MoMn (Fd-3m), (211) surface; DFT-r2SCAN; work function 4.0 eV